DFT results

Calculations on KAgYBr6 [C2] with r²SCAN+rVV10 shifted to the HSE06 gap yield a calculated absorption onset relative to the band gap of 0.11 eV, a direct absorption onset at α = 10 μm⁻¹ of 1.29 eV, a 589 nm absorption coefficient due to k-conserving transitions of 14 per μm and a theoretical maximum power conversion efficiency of a 0.5 μm thick solar cell from direct absorption of 25.6 %. Calculations on Mn2FePt5 [Cmmm] with DFT (r2SCAN) yield a net magnetic moment μ of 0.57 Bohr magnetons per atom.